Calculated properties

Q: What does WC give for the neutral Ba vacancy (V_Ba) in tetragonal perovskite BaTiO3 (40-atom cell) (remark: doubtful: the moment doesn't fit the electron count, so bands are partly filled on this k-mesh)?
A: The total spin moment per cell is 1.77 Bohr magnetons and the largest on-site spin moment is 0.104 Bohr magnetons.

Q: What does PBEsol give for Sb at the Se position (Sb_Se) in Li4PbSe2I2 (space group P4/mmm) (25% Sb)?
A: The total spin moment per cell is 1 Bohr magnetons and the largest on-site spin moment is 0.204 Bohr magnetons.